Calculated properties

copper (Cu) (space group Fm3̄m), atomic Se_ads on the (111) face, Se in a mid-terrace hcp site on unreconstructed vicinal (332), coordinated to 3 terrace Cu, close-packed B-type steps (triangular microfacet), terrace width 11.7 Å, one Se per 7.6 Å of step; RPBE on rescaled PBEsol geometries (remark: not checked against measurements); energy relative to its best terrace site: 0.01 eV
elemental ruthenium (Ru) (space group P6₃/mmc), atomic C_ads on the (0001) face, (011̄9) vicinal, no reconstruction, terraces averaging 10.5 Å in width separated by alternating A- and B-type steps, coverage of one C per 8.1 Å of step, C adsorbed at the close-packed A-step with a square microfacet, binding to 2 Ru in the edge row and 2 Ru at the bottom of the step; r2SCAN+rVV10 on rescaled PBEsol geometries (remark: not checked against measurements); energy relative to its best terrace site: -0.07 eV